Compound  Theory  Remark  Result
the gas-phase dissociative electron attachment e⁻ + MgH(NEtMe) → MgH + NEtMe⁻  CCSD(T)//ωB97X-D3(BJ)  not checked against measurements  thermochemical threshold at 0 K 2.46 eV
(411) twin in C11b-type WSi2  r2SCAN + Landauer transport  this method missed its lab check on pure metals' clean boundaries; sensitive to the cell, as the crystal has few channels  ASR (area-specific resistance) 26.2 fΩ m²; mean electron reflection probability 77.7 %; G/A (Landauer) 0.02969 ×10¹⁵ S/m²